DFT results

Calculations on Zn on Si's site next to a vacancy of Si in diamond cubic Si in Fd-3m (charge -1, spin 1/2, about Cs symmetry, nucleus: Si with 3 Si at 2.36 to 2.39 Å and 1 Zn at 2.78 Å, with the most spin) with r2SCAN on HSE06 geometries (remark: the isotropic part lacks core polarization) yield an A_iso(²⁹Si) of -264 MHz and an anisotropic part b of the silicon-29 hyperfine interaction (where A∥ = a + 2b) of -20.9 MHz.
With ωB97M(2)//PBE0-D3(BJ), we obtain for the gas-phase reaction BH2N(C(CH3)(NCH3))(CH3) → CH3NC(CH3)NCH2 + BH3 (remark: the same calculation in ωB97M-V missed its lab check on main-group barriers; the saddle lies below the separated products) a ΔH‡ at 298 K for one step of 142.6 kJ/mol.
Calculations on the bimolecular oxidative-addition reaction between IrCl₃(g) and NH₃(g) producing IrH(NH₂)Cl₃(g) with PBE0-D3(BJ)//ωB97X-D3(BJ) (remark: the same calculation in ωB97M-V missed its lab check on activation energies; spin-contaminated; strong spin-orbit coupling is left out) yield an enthalpy of activation at 298 K (singlet pathway, from separated reactants) of -5.0 kJ/mol.
With RPBE//rev-vdW-DF2, we obtain for Ni(Me-amd) adsorbed on Si-terminated NiSi2(111) (Me-amd: N,N'-dimethylacetamidinate) (remark: the same calculation in rev-vdW-DF2 missed its lab check) an E_f (vs. Ni(s), CH₄(g), NH₃(g), H₂(g)) of 4.01 eV.
Calculations on substitutional F on the O site paired with substitutional N on the O site in beta-Ga₂O₃ in C2/m (charge +1, spin 1/2, on the O site with 3 Ga at a mean 1.91 Å and the O site with 3 Ga at a mean 1.87 Å, about C1 symmetry, nucleus: O with 3 Ga at 1.80 to 1.97 Å, 2.88 Å from the atom with the most spin) with PBEsol on HSE06 geometries yield an a_iso(¹⁷O) of -5.32 MHz, a uniaxial hyperfine constant b of the oxygen-17 nucleus (A∥ = a + 2b) of -7.30 MHz, a ¹⁷O quadrupole coupling constant of 5.84 MHz and a Voronoi spin population of the atom of 0.044 electrons.
With ωB97X-D3(BJ), we obtain for the reactant complex of the gas-phase ligand exchange Cu(iPr-amd) + SiH3N(CH3)2 → Cu(N(CH3)2) + SiH3N(C(CH3)(NCH(CH3)2))(CH(CH3)2) (singlet; iPr-amd: N,N'-diisopropylacetamidinate) a relative entropy at 298 K and 1 bar (vs. separated reactants) of -193.4 J/(mol K) and a Hirshfeld fragment charge (first reactant) of -0.14 e.
Calculations on the dissociation of adsorbed TiH(NH₂) into adsorbed Ti(NH₂) and H on the N/Ti-terminated TiN(100) surface with optB88-vdW//rev-vdW-DF2 (remark: the same calculation in rev-vdW-DF2 missed its lab check) yield an activation barrier relative to the adsorbed reactant of 1.70 eV.
Calculations on a Zn atom (bonded to 4 O at 1.90 to 2.07 Å) in amorphous 3:1:2 indium-gallium-zinc oxide (melt-quench model no. 7, without defects) with r²SCAN (remark: such values missed their lab check; a learned potential made the glass) yield a ⁶⁷Zn NQCC (C_Q) of 9.8 MHz and an asymmetry ηQ of the quadrupole coupling tensor of 0.13.
Calculations on substitutional S on the N site in β-Si₃N₄ (charge -2, spin 1/2, on the N site with 3 Si at a mean 1.74 Å, about C1 symmetry, nucleus: Si with 4 N at 1.71 to 1.75 Å, 3.04 Å from the atom with the most spin) with r2SCAN on HSE06 geometries (remark: this charge is never the stable one) yield a Voronoi spin population of the atom of 0.019 electrons.
Calculations on [Co(C₂H₃N₃)(H₂O)₅]²⁺ in aqueous solution (octahedral, quartet, ligand bound by 1 ring N, protonated at ring N; ligand, in any protonation state: 1,2,3-triazole) with B3LYP-D4/C-PCM with 12 explicit outer waters yield a mean cobalt–ring nitrogen bond length of 2.132 Å, an average Co–Ow bond distance of 2.149 Å, a number of solute–outer water hydrogen bonds with the solute as donor of 10 and a number of HOH···solute hydrogen bonds from the outer waters of 4.
With r2SCAN+rVV10, we obtain for a shorted capacitor of polar (Pca21) Hf0.5Zr0.5O2 (001) between Mo(110) electrodes (8 cation planes thick, ordered alloy, bcc Mo strained to fit the film, abrupt single-domain model, polarization counted from cubic fluorite, with 1/2 O removed and 1/2 F added for each outermost cation at its top interface, polarized toward the top interface, planes counted from the interface that the polarization points away from) (remark: not checked against measurements) an out-of-plane polar off-centering of cations relative to anions in cation plane 2 of 0.28 Å, an out-of-plane polar off-centering of cations relative to anions in cation plane 3 of 0.29 Å, an out-of-plane polar off-centering of cations relative to anions in cation plane 4 of 0.29 Å, an out-of-plane polar off-centering of cations relative to anions in cation plane 5 of 0.29 Å, an out-of-plane polar off-centering of cations relative to anions in cation plane 6 of 0.30 Å and an out-of-plane polar off-centering of cations relative to anions in cation plane 7 of 0.29 Å.
With r2SCAN-D4/SMD//B3LYP-D4, we obtain for the aqueous cleavage of the Si-O bond of Si(C3H7)(OH)2-OSiH3 (a cluster model of a low-k film or a silane's monolayer) by HF2⁻ (3 further explicit waters, etchant at 1 mol/L, associative path) (remark: this method missed its lab check) a ΔG of the reactant complex vs. separated reactants (25 °C) of 7.8 kJ/mol, an activation free energy from the separated reactants to the first transition state (Si–F bond formation) at 25 °C of 55.0 kJ/mol, a free energy ΔG of the reaction intermediate referenced to infinitely separated reactants (adduct, 25 °C) of 42.5 kJ/mol, a ΔG‡ of the second TS (Si–O scission with H transfer, 25 °C) measured from the separated reactants of 52.4 kJ/mol and a ΔG(separated reactants → product complex) at 25 °C of 9.4 kJ/mol.
Calculations on the fcc Ir asymmetric tilt GB (Σ = 5, boundary planes (670) and (92̄0), tilt axis [001]) with RPBE (remark: not checked against measurements) yield a work of separation of 3.96 J/m².
Calculations on gaseous GeFCl3 (name: trichlorofluorogermane) with binary-encounter-Bethe (BEB) theory on Hartree-Fock orbitals with an ωB97M-V threshold (remark: not checked against measurements) yield a total electron ionization cross section at 15 eV of 0.669 Å², a total electron ionization cross section at 20 eV of 3.27 Å², a total electron ionization cross section at 30 eV of 7.27 Å², a total electron ionization cross section at 50 eV of 10.8 Å², a total electron ionization cross section at 70 eV of 11.7 Å² and a total electron ionization cross section at 100 eV of 11.5 Å².
Calculations on the gas-phase dissociative electron attachment e⁻ + C5Me5 → C9H12⁻ (SMILES CC1=C(C)C(C)=C(C)[C]1) + CH3 (parent molecule: pentamethylcyclopentadienyl radical) with PBE0-D3(BJ)//ωB97X-D3(BJ) (remark: not checked against measurements) yield a thermochemical threshold Eth(0 K) of 3.17 eV.
Calculations on the reaction Mo(HCl)NCl2* → MoNCl2* + HCl* on Mo/N-terminated β-Mo2N(001) with harmonic transition-state theory on r2SCAN+rVV10//rev-vdW-DF2 (remark: the same calculation in rev-vdW-DF2 missed its lab check on barriers; a bond is so stretched that an adsorbate may be little more than its pieces) yield a log10 of the forward rate constant in s⁻¹ at 200 °C of 11.4, a log10 of the forward rate constant in s⁻¹ at 300 °C of 11.7 and a log10 of the forward rate constant in s⁻¹ at 400 °C of 11.8.
With r2SCAN+rVV10, we obtain for an adatom of Au on free-standing monolayer GeS (puckered) (remark: such values missed their lab check) a transition level ε(+1/0) measured from the VBM of 0.76 eV, a transition level ε(+1/0) measured down from the CBM of 1.22 eV, a CTL (+1/0) w.r.t. vacuum of -4.58 eV, a transition level ε(0/−1) measured from the VBM of 1.32 eV, a transition level ε(0/−1) measured down from the CBM of 0.66 eV and a CTL (0/-1) w.r.t. vacuum of -4.01 eV.
Calculations on the reaction O-H* + MoCl5 → O-MoCl4* + HCl at a full inhibitor layer of CF3COOH (bound by CF3COOH + OH* → C2O2F3* + H2O; 3.4 per nm²) on amorphous SiO2 with 4.1 OH per nm² (1.45 nm² cell) with rev-vdW-DF2//r2SCAN+rVV10 (remark: not checked against measurements; a higher saddle may lie on the way; one patch of a glass that a learned potential made; the slab has a lower form) yield an ETS − E(separated reactants) of 1.99 eV, an Ea from the adsorbed state of 2.47 eV and an ETS(inhibited) − ETS(uninhibited), each at its best site of 2.30 eV.
With ωB97M-V//ωB97X-D3(BJ), we obtain for the gas-phase dissociation SiEtCl⁻ → SiCl⁻ + C2H5 (remark: not checked against measurements) a ΔE_diss(0 K) of 2.68 eV.
With B2GP-PLYP-D3(BJ)//ωB97X-D3(BJ), we obtain for the gas-phase dissociative ionization e⁻ + YCl2(NEtMe) → YCl2⁺ + NEtMe + 2 e⁻ (remark: not checked against measurements) a thermochemical threshold Eth(0 K) of 10.42 eV.
Calculations on As at an interstitial site in monoclinic HfO₂ (minimum-energy geometry along the jump path) with HSE (remark: not checked against measurements) yield a lowest principal value of the elastic dipole tensor for q = -1, EF = E_VBM (positive = expansive) of 7.1 eV, an elastic dipole P_mid (intermediate eigenvalue, positive for outward expansion of the crystal), charge -1, EF = VBM of 17.4 eV and a P_max(q = -1, EF = E_VBM), largest eigenvalue of the elastic dipole tensor (positive = expansion) of 29.6 eV.
Calculations on the reaction HfCp(NMe2)3 → C11H22HfN3* + H* (by C-H scission; HfCp(NMe2)3 = (cyclopentadienyl)tris(dimethylamido)hafnium) at a full inhibitor layer of diethyl sulfide (bound by Et2S → C2H5S* + C2H5*; 2.7 per nm²) on bare W(110) (1.48 nm² cell, gas at 10 Pa) with transition-state theory on rev-vdW-DF2//r2SCAN+rVV10 (remark: not checked against measurements; assumes that the H is carried off; the inhibitors move aside, over an unknown barrier; with estimated vibrations) yield a base-10 logarithm of the per-site net rate in s⁻¹ at 150 °C, assuming no competing reactions of -17.1, a base-10 logarithm of the per-site net rate in s⁻¹ at 250 °C, assuming no competing reactions of -15.2 and a base-10 logarithm of the per-site net rate in s⁻¹ at 350 °C, assuming no competing reactions of -13.9.
Calculations on Ge-Si bond breaking by HF₂⁻(aq) in SiGe modeled as a Ge(SiH₃)(OH)₂-SiH₃ cluster (no further explicit waters, etchant at 1 mol/L, associative path) with ωB97M-V/C-PCM//B3LYP-D4 (remark: this method missed its lab check; with so few waters the separated reactants lie too high, so the etchant seems too reactive) yield a ΔG(separated reactants → product complex) at 25 °C of -44.8 kJ/mol.
With HSE06-D3(BJ)//r2SCAN+rVV10, we obtain for the reaction SiH2Cl2(g) → SiH2Cl* + Cl* (dissociative adsorption; SiH2Cl goes to the Ge atom and Cl to the Si atom) at the two atoms of one dimer (bare Si and bare Ge) on H-passivated Si₀.₅Ge₀.₅(001)-2×1, except at the reaction site, pseudomorphic to Si with −2.0% in-plane strain (A = 2.36 nm² per surface cell) (remark: not checked against measurements; one random arrangement of the alloy) an adsorption energy prior to reaction, negative for binding of -0.53 eV and an overall reaction energy, from the separated reactants to the product of -2.28 eV.
With r²SCAN, we obtain for an O atom (bonded to 1 In and 2 Zn at 1.90 to 2.16 Å) in a-InZnO (In:Zn = 1:1) (melt-quench model no. 4, without defects) (remark: such values missed their lab check; a learned potential made the glass) a C_Q(¹⁷O) of -2.74 MHz and an asymmetry ηQ of the quadrupole coupling tensor of 0.66.
Calculations on O at an interstitial site in amorphous In-Zn oxide (In:Zn = 5:1 at. ratio) (at a site where it rests at charge 0 as a peroxide ion, with O bonded to In at 2.24 Å, In at 2.26 Å, In at 2.48 Å, and O bonded to Zn at 1.99 Å, In at 2.16 Å, In at 2.47 Å) with HSE (remark: a learned potential made the glass; not checked against measurements, and a related check on crystals missed; a single hole may be bound too weakly; one site in one model; a lower form of another sort isn't counted) yield a correlation energy U of -1.12 eV.
Calculations on the gas-phase ion-pair dissociation e⁻ + InHBr → InBr⁺ + H⁻ + e⁻ with ωB97M-V//ωB97X-D3(BJ) (remark: not checked against measurements) yield a thermochemical threshold Eth(0 K) of 9.29 eV.
With ωB97X-D3(BJ), we obtain for gaseous GeF3Cl⁺ (doublet, cation of: chlorotrifluorogermane) a Hirshfeld charge on Ge of 0.86 e, a per-atom F Hirshfeld charge of -0.12 e, a Hirshfeld charge on Cl of 0.49 e, a spin population (Hirshfeld) of the germanium atom of 0.02, a spin population (Hirshfeld) of each fluorine atom of 0.00 and a spin population (Hirshfeld) of the chlorine atom of 0.97.
With r²SCAN, we obtain for an O vacancy filled by one H in amorphous In-Ga-Zn oxide, In:Ga:Zn atomic ratio 1:3:6 (one H–In bond (1.73 Å) and one H–Zn bond (2.00 Å), first O neighbour of H at 2.29 Å, defect in the -1 charge state) (remark: a learned potential made the glass; this method's wavenumbers just missed their lab check) a wavenumber of the stiffest harmonic H mode of 1758 cm⁻¹ and a H Bader charge of -0.37 e.
Calculations on the gas-phase ion-pair dissociation e⁻ + HfF(NH₂) → Hf(NH₂)⁺ + F⁻ + e⁻ with ωB97M-V//ωB97X-D3(BJ) (remark: not checked against measurements; the spin-orbit correction may lower a closed shell slightly too much; spin-contaminated) yield a thermochemical threshold Eth(0 K) of 9.75 eV.
With r2SCAN-D4//ωB97X-D3(BJ), we obtain for gaseous RhF⁺ (quartet, cation of: rhodium monofluoride) (remark: the doublet is spin-contaminated, so the true gap may differ much) an electronic energy of the doublet relative to the quartet of 0.41 eV.
With r2SCAN+rVV10, we obtain for a single Co atom on free-standing graphene with a one-ring six-atom hole (remark: this method missed its lab check) a binding strength at the deepest site, measured from the isolated atom (positive if bound) of 6.01 eV, an energy at the most stable site relative to bulk Co of -1.11 eV and an energy at the most stable site relative to an adatom on the pristine sheet of -5.18 eV.